| Crystal | Case | Functional | net Bader charge on As in the ground state [e] | Bader charge difference Δq of As (defective minus pristine crystal) [e] |
|---|---|---|---|---|
| zinc-blende GaAs | complex formed by N on the As site and As on the Ga site, charge 0, atom: As with 3 As at 2.49 Å and 1 N at 3.00 Å, part of the defect | DFT (r2SCAN) | 0.18 | 0.85 |